Calculations on the (001) surface of NaLiAc2O2Te2 in P4/nmm with r2SCAN+rVV10 yield an electron affinity E_ea calculated with a semilocal XC functional of 1.12 eV and an ionization potential (semilocal DFT) of 3.78 eV. With r2SCAN+rVV10, we obtain for Cs2BeI4(001) in C2/m, No. 12 (remark: about 0.8 eV less on a face of like energy) an electron affinity E_ea calculated with a semilocal XC functional of 1.55 eV and an ionization potential (semilocal DFT) of 5.62 eV.